Simulation summary

Within PBE0, YSc5N6 (P4/mmm, no. 123) is found to have a calculated E_g^dir of 1.586 eV.
Within HSE06@PBE, CuPt-ordered GaAlAs2 (R3m) (+3% uniaxial strain along [1-100], other dimensions held) is found to have a calculated E_g^dir of 0.990 eV.
Within GGA-PBE, chalcopyrite-type LiPN2 ((001) plane strained biaxially by -1.5%, remaining dimensions unchanged) is found to have a calculated E_g^dir of 4.574 eV.
monoclinic WO3 (P21/c) (+3% biaxial strain in the (001) plane) was studied in GGA-PBE, where its calculated E_g^dir equals 1.334 eV. In experiments on unstrained WO3 (P21/c), the smallest direct gap is 3.5 eV (direct optical gap, photoelectrochemical).
Within HSE06@PBE, Zn2PI (P3m1, no. 156) is found to have a calculated E_g^dir of 1.774 eV.
Within r2SCANh, GeSi5 (I-4m2) is found to have a calculated E_g^dir of 1.245 eV.
Ga5AlAs6 (P3m1) was studied in HSE06+D3(BJ), where its calculated E_g^dir equals 1.421 eV.
ZnCaF4 (Cmmm, no. 65) was studied in PBE0, where its calculated E_g^dir equals 8.175 eV.